Calculated properties

the filling of voids (a learned potential's choice of filling) run on RuMn3Si in P4/nmm finished: inserted N per f.u. = 0.5